Calculated properties

## CrVAs₂Cl₂ (No. 187)
rev-vdW-DF2 results
remark: doubtful
magnetization M: 0.0 μB per atom

## barium nickel aluminum fluoride BaNiAlF₇ (No. 15)
DFT-r2SCAN results
magnetization M: 0.2 μB per atom

## Fe₂NiP₂O₈ (No. 14)
PBE+U results
magnetization M: 0.0 μB per atom

## bcc elemental iron
DFT-PBE results
magnetization M: 2.2 μB per atom
experimental value: saturation moment per atom = 2.22 μB (ground state)

## RbMnNiF6 (Imma)
PBE+U results
magnetization M: 0.2 μB per atom

## gamma′-tetracobalt nitride
DFT-r2SCAN results
magnetization M: 1.3 μB per atom

## Ce₃Al intermetallic (No. 194)
DFT-PBE results
magnetization M: 0.4 μB per atom

## LaNi4Cu (P-6m2)
DFT-PBEsol results
magnetization M: 0.1 μB per atom

## WReS₃Te (No. 156)
SCAN results
magnetization M: 0.1 μB per atom

## Y2CoO4 (I4/mmm), at 4 GPa
DFT-PBE results
magnetization M: 0.3 μB per atom

## MnFePd₃Ni₃ intermetallic (No. 25), +2.4% uniaxial deformation along [001], cell otherwise fixed
DFT-PBEsol results
magnetization M: 1.2 μB per atom

## MnZn₃ intermetallic (No. 221)
DFT-PBE results
magnetization M: 0.5 μB per atom